First-principles data

DFT-r2SCAN gives hcp-Ru STGB (11$\bar{2}$2)[1$\bar{1}$00] with Hf solute (most compressed Ru substitutional site, solute coverage 1/0.95 nm⁻²) (remark: this method missed its lab check) an energy change on moving the solute from a substitutional site in bulk Ru to the segregation site of -0.02 eV. DFT-PBEsol predicts that H segregated at the Σ5 (210)[001] symmetric tilt grain boundary in fcc Ag (1 solute atom per 0.75 nm²) (remark: only its sign in r2SCAN was checked against measurements) has a Rice-Wang change in cleavage work per impurity atom (negative when embrittling), impurity at its minimum-energy site on either cleaved surface of -0.38 eV. optB88-vdW//rev-vdW-DF2 gives the reaction Zr(cyclo[C(CH2)CHCHCHCH])* → Zr* + cyclo[C(CH2)CHCHCHCH]* on Al-terminated D023-ZrAl3(110) (remark: the same calculation in rev-vdW-DF2 missed its lab check; a much lower path may exist) an activation energy from the adsorbed reactant of 2.48 eV. optB86b-vdW gives a bilayer of MoSiGeN4 (N-Si-N-Mo-N-Ge-N from the bottom) on MoSiGeN4 (N-Ge-N-Mo-N-Si-N from the bottom) sliding from AbBcBbA BcCaCcB to AbBcBbA CaAbAaC stacking (sites lettered from the bottom, anions in capitals) (remark: the same calculation in r2SCAN+rVV10 missed its lab check) a shear DW width (FK model) of 6.62 nm. HSE06 (partly with r2SCAN force constants) + T-matrix and Boltzmann transport predicts that an interstitial Al atom (Al$_{\mathrm{i}}$) in 4H-SiC (space group P6$_{3}$mc, #186) (4H, q = +1, n$_{def}$ = 1×10²⁰ cm⁻³, without phonon-carrier scattering, isotropic average) (remark: the same calculation in r2SCAN missed its lab check on dopants that give free carriers; the defect's scattering is probably a little low; from a small supercell, whose images affect the defect strongly) has a thermal conductivity (lattice part, 200 K) of 376 W/m-K, a thermal conductivity (lattice part, 400 K) of 153 W/m-K and a thermal conductivity (lattice part, 600 K) of 103 W/m-K. r2SCAN+rVV10 gives thulium-doped HfO$_{2}$, antipolar orthorhombic phase (Pbca), 12.5% of cation sites doped, 3.12% of oxygen sites vacant as compensation (stress-free, Hf$_{28}$Tm$_{4}$O$_{62}$ SQS supercell, one configuration) (remark: not checked against measurements) a ΔE relative to the polar Pca2_1 phase of -5.3 meV per formula unit. harmonic transition-state theory on r2SCAN+rVV10//rev-vdW-DF2 predicts that the reaction SiH2SiH2* → 2 SiH2* on Ni-terminated δ-Ni2Si(100) (axes b < a < c) precovered with 13.4 Si per nm² (in-plane cell area 1.05 nm²) (remark: the same calculation in rev-vdW-DF2 missed its lab check on clean surfaces' barriers; the barrier may be too high, as the path starts above the reactants' lowest state; the saddle has no imaginary mode on a rigid slab) has a log10 of the reverse reaction rate per site in s⁻¹ at unit coverages and 300 °C of 2.5. optB88-vdW on rev-vdW-DF2 geometries predicts that an ordered monolayer of the carboxylic acid C13H23F3O2 (R-COOH → RCOO* + ½ H2, R = 12,12,12-trifluorododecyl) on bare RuAl(110) (3.99 molecules per nm², 1 per cell) (remark: not checked against measurements; r2SCAN+rVV10's magnetism here may be an artefact) has a monolayer formation energy per molecule from the uncoated substrate and the vapor (negative values favorable) of -2.78 eV. ωB97X-D3(BJ) gives gaseous SiCl3(hfac)⁺ (doublet, cation of: trichloro(hexafluoroacetylacetonato)silane) a Cl-Si-O bond angle (min.) of 88 deg, a ∠(Cl–Si–O)_max of 161 deg and an angle subtended at Si by two O atoms of 94 deg. RPBE//rev-vdW-DF2 predicts that the SiH$_{2}$I$_{2}$* → SiH$_{2}$I* + I* elementary reaction on Si-terminated PtSi ((011) facet, axes b < a < c) with an Pt precoverage of 17.7 per nm² (in-plane cell area 1.58 nm²) (remark: the saddle is mainly another motion than the bond's breaking; further bonds break past the saddle) has an E$_{a}$,app (from the gas-phase reactant) of 0.13 eV and a ΔE$_{TS}$ relative to the clean surface (gas-phase reference for both) of -0.29 eV. binary-encounter-Bethe (BEB) theory on G0W0 levels//ωB97X-D3(BJ) gives gaseous As(SiH3)2 (name: bis(silyl)arsenic) (remark: this method missed its lab check) a maximum total EI cross section of 14.0 Å². PW6B95-D3(BJ)//ωB97X-D3(BJ) predicts that the gas-phase abstraction step Co(TMEDA)Cl$_{2}$ + O → Co(CH$_{3}$N(CH$_{2}$)CH$_{2}$CH$_{2}$N(CH$_{3}$)CH$_{3}$)Cl$_{2}$ + OH (tmeda: tetramethylethylenediamine) (remark: the same calculation in ωB97M-V missed its lab check on activation energies; spin-contaminated; a far lower saddle may exist) has an activation enthalpy at 298 K relative to the separated reactants on the doublet surface of -58.1 kJ/mol. ωB97M-V/C-PCM//B3LYP-D4 gives the reaction HOCl + GeH$_{2}$(OH)(SiH$_{3}$) → HCl + GeH$_{2}$(OH)(OSiH$_{3}$) in aqueous solution (1 M in pure H2O, no dissociation, no explicit solvent waters) (remark: checked against only a few measurements) a free energy of reaction ΔG$_{r}$ (T = 25 °C) of -367.1 kJ/mol. harmonic transition-state theory on optB88-vdW//rev-vdW-DF2 predicts that the decomposition of MoO$_{2}$Br$_{2}$* to MoO$_{2}$Br* + Br* over silicon-terminated Mo$_{3}$Si(110) with preadsorbed oxygen (11.8 atoms/nm²) (in-plane cell area 1.35 nm²) (remark: the same calculation in rev-vdW-DF2 missed its lab check on clean surfaces' barriers; the layer has a lower arrangement that the search missed; the saddle has no imaginary mode on a rigid slab; the surface itself rearranges; the layer rearranges into a higher form than its reference, and a lower one may exist; any barrier to entering the layer is left out) has a log10 of the reactive sticking coefficient at 300 °C, neglecting site blocking by the layer of 0.0. DFT-HSE06 gives O on C's site with added H near the interface of nitrided SiO2 on the polar faces of 4H-SiC (0.9 Å from interface 1 into the 4H-SiC, Si-face (0001) 4H-SiC in contact with nitrided SiO$_{2}$) (remark: one site in one model; this method missed its lab check) a 29Si isotropic hyperfine interaction at the main spin-bearing atom, charge state +2 of -587.9 MHz. DFT-HSE06 gives wurtzite AlN with Sr on 25% of the cation sites and Sn on 25% of the cation sites (stress-free, one quasi-random Al24Sr12Sn12N48 cell) (remark: not checked against measurements) a cell parameter a of 3.437 Å and a lattice constant c of 5.391 Å. rev-vdW-DF2 predicts that an ordered monolayer of the amine C6H7N (R-NH2 → RNH2*, R = phenyl) on bare Ni(111) surface (coverage 3.85 molecules nm⁻², 2 per surface cell) (remark: this kind of calculation missed its lab check; such changes were mostly too negative) has a work function difference (coated minus uncoated) of -2.22 eV. RPBE//r2SCAN+rVV10 predicts that the etch step (*Ge)GeH2(OH) + H(g) → *Ge• + GeH3(OH)(g) (H• breaking the last Ge-Ge back bond) on Ge(111) with one H on each top Ge atom (surface area of 1.25 nm² per cell) (remark: not checked against measurements) has a reactant adsorption energy before reaction (negative means binding) of 0.04 eV, an E$_{rxn}$, isolated reactants to isolated products of -1.42 eV, a ΔE$_{rxn}$ (separated reactants → adsorbed products, before desorption) of -1.29 eV and a desorption energy of the gaseous reaction product of -0.12 eV. DFT-r2SCAN predicts that a defect pair of Cu at the Ga position and an As antisite on the Ga site (Cu$_{\mathrm{Ga}}$–As$_{\mathrm{Ga}}$) in zincblende GaAs (lowest-energy configuration for each charge state) has a defect relaxation volume for q = 0 of -1.5 Å3, a rate of change of formation energy with (001) in-plane biaxial tensile strain at charge 0 of 8 meV/%, a strain sensitivity of the defect formation energy under [110] uniaxial tensile stress, signed minimum over orientations (q = 0) of 3 meV/% and a highest slope of formation energy vs. tensile strain among defect orientations, uniaxial stress along [110], charge 0 of 4 meV/%. DFT-r2SCAN predicts that GeTe (space group R3m, #160) (polar rhombohedral structure, in compression along [2-1-10], other stresses relaxed) has a true stress in compression at 0.8% strain of 0.53 GPa, a true stress in compression at 2% strain of 1.27 GPa, a true stress in compression at 4% strain of 2.37 GPa, a true stress in compression at 6% strain of 3.15 GPa, a true stress in compression at 8% strain of 4.28 GPa and a true stress in compression at 10% strain of 5.64 GPa. RPBE predicts that Al-substituting Sn at the [001] symmetric tilt Σ5 (310) grain boundary in CsCl-type RhAl (1 solute atom per 0.84 nm²) (remark: not checked against measurements) has a Rice-Wang change in cleavage work per impurity atom (negative when embrittling), impurity at its minimum-energy site on either cleaved surface of -0.82 eV. HSE06 on r2SCAN geometries gives an O atom (bonded to 3 Ga and 1 Zn; 3.32 Å from the defect) at an O vacancy (charge +2; the missing O was bonded to 3 Ga; nearest metals Ga at 2.2 Å, Ga at 2.5 Å, Ga at 2.6 Å, Ga at 3.1 Å and Zn at 3.1 Å) in non-crystalline Ga-Zn oxide of metal composition Ga:Zn = 5:1 (remark: such values missed their lab check; a learned potential made the glass) a ¹⁷O QCC (C_Q) of 2.94 MHz. r2SCAN+rVV10 predicts that La–Y co-doped polar o-phase HfO$_{2}$ (Pca2_1) with La on 3.12% and Y on 3.12% of cation sites, compensated by vacancies on 1.56% of O sites (no applied stress, Hf$_{30}$LaYO$_{63}$ quasirandom supercell (one configuration), homogeneous reversal via polar-spacer layer interchange) (remark: another path to the same state is lower) has a transition-state cell volume normalised by the number of cation sites of 35.71 Å3 and a calculated band gap (at the transition state) of 4.05 eV. r2SCAN+rVV10 gives an isolated slab with 6 metal-atom layers built from bulk P21/c Hf$_{0.5}$Zr$_{0.5}$O$_{2}$ in the (111) orientation (Hf and Zr in alternate planes, bare, 2 La on Hf sites and 1 O vacancy per 49 Å² cell, dopants in the second cation layer) (remark: not checked against measurements) an average bond-vector distortion on doping, cation layer 1 counted from the dopant side of 0.58 Å, an average bond-vector distortion on doping, cation layer 2 counted from the dopant side of 0.51 Å, an average bond-vector distortion on doping, cation layer 3 counted from the dopant side of 0.24 Å, an average bond-vector distortion on doping, cation layer 4 counted from the dopant side of 0.12 Å, an average bond-vector distortion on doping, cation layer 5 counted from the dopant side of 0.05 Å and an average bond-vector distortion on doping, cation layer 6 counted from the dopant side of 0.02 Å. DD-r2SCAN gives Ir at the In position (Ir$_{\mathrm{In}}$) in bixbyite In$_{2}$O$_{3}$ (space group Ia$\bar{3}$, #206) (at the In site with 6 O neighbors (average distance 2.18 Å), spin moment 3 μB in the +3 charge state and 2 μB in the +2 charge state) (remark: such values missed their lab check) a structural relaxation energy of the q = +3 state from the atomic positions of the q = +2 state of 0.73 eV, a Huang–Rhys S of the final charge state +3 after a vertical transition at the geometry of charge state +2 of 17, an effective mode energy in charge state +3, one-dimensional +3/+2 configuration coordinate of 36 meV, a structural relaxation energy of the q = +2 state from the atomic positions of the q = +3 state of 0.76 eV, a Huang–Rhys S of the final charge state +2 after a vertical transition at the geometry of charge state +3 of 17 and an effective mode energy in charge state +2, one-dimensional +3/+2 configuration coordinate of 38 meV. DFT-HSE06 gives a Si dangling bond (backed by three O) with added S near the interface of SiO2 on Si0.75Ge0.25(001) strained to Si (a-SiO$_{2}$ side of interface 2, d = 3.6 Å) (remark: one site in one model; the site was built around H, so may be tight; a lower structure may be missing; not checked against measurements) a passivation reaction energy (negative if exothermic) exchanging atoms with orthorhombic S8 (Fermi level at mid-gap of Si0.75Ge0.25) of -1.34 eV and a passivation reaction energy (negative if exothermic) from H2S, releasing H2 (Fermi level at mid-gap of Si0.75Ge0.25) of -0.92 eV. LC-ωPBE-D3(BJ)/SMD//B3LYP-D4 with no outer waters gives [Rh(H$_{2}$O)$_{6}$]³⁺(aq) + C$_{2}$H$_{7}$NO(aq) ⇌ [Rh(C$_{2}$H$_{7}$NO)(H$_{2}$O)$_{4}$]³⁺(aq) + 2 H$_{2}$O (ligand, in any protonation state: ethanolamine) (remark: the same calculation in ωB97M-V/SMD missed its lab check; the method's mean absolute error on like measurements is 10.4 log units; a structure keeps a stray imaginary mode) a log K for binding at 25 °C of 19.8. DFT-PBEsol predicts that the band of the bend of OH bonded to two Al (mixed with the bend of OH bonded to two Al and Ru; the lower in wavenumber of 2 such; one mode per cell) at the reacting site after the step O-H* + RuCp2 → O-Ru(C5H5)* + CpH on hydroxylated α-Al2O3(0001), with 15.3 bridging OH per nm² (1.4 nm² cell) (remark: such values missed their lab check in r2SCAN+rVV10; the product may have lower forms; less sure, as it couples to atoms that were held) has a harmonic vibrational wavenumber ν̃ of 620 1/cm. DFT-r2SCAN gives the nonpolar orthorhombic Pbcn polymorph of Hf$_{0.5}$Zr$_{0.5}$O$_{2}$ in which Ta occupies 12.5% of the metal positions and N occupies 6.25% of the anion positions (stress-free, Hf$_{14}$Zr$_{14}$Ta$_{4}$O$_{60}$N$_{4}$ SQS supercell, one configuration) (remark: not checked against measurements) a smallest pseudocubic lattice constant of 4.930 Å, a pseudocubic lattice parameter b$_{pc}$, with a$_{pc}$ ≤ b$_{pc}$ ≤ c$_{pc}$ of 5.204 Å and a maximum pseudocubic lattice parameter of 5.721 Å. r2SCAN+rVV10 gives the reaction Zn-O + HBr → Zn-Br + H-O of one molecule with one Zn-O bond in non-crystalline InGaZnO$_{4}$ (at a single typical bond 1.98 Å long, where the attacked zinc has 4 Zn–O bonds and the leaving oxygen has 3 O–Zn and 1 O–In bonds, the reacting one at 86°, 109° and 114° to the others) (remark: this method missed its lab check on reaction energies; a learned potential made the glass; other bonds change too; the search is unsure in glasses with a metal; the molecule falls apart with no barrier; the attacked bond doesn't fully break; includes a lasting rearrangement of the glass) an overall reaction energy from the free gas molecule and guest-free glass to the product (negative if downhill) of 1.08 eV. r2SCAN+rVV10+SOC predicts that Ni_W with adjacent adsorbed H in monolayer 2H-WS$_{2}$ without substrate (remark: such values missed their lab check) has a (2-/-) CTL above the VBM of 2.29 eV, a (2-/-) CTL below the CBM of -0.58 eV and a defect level ε(-1/-2) with respect to the vacuum level of -3.44 eV. r2SCAN+rVV10//rev-vdW-DF2 predicts that the dissociation of adsorbed CF$_{2}$O into adsorbed CFO and F on Pt(111) (remark: the same calculation in rev-vdW-DF2 missed its lab check) has an activation energy from the adsorbed reactant of 0.11 eV and an E$_{a}$,app (from the gas-phase reactant) of -0.20 eV.